Simulation summary

YMgCu4 [F-43m]
functional: RPBE
remark: not checked against measurements
squared Drude plasma energy: 21.0 eV²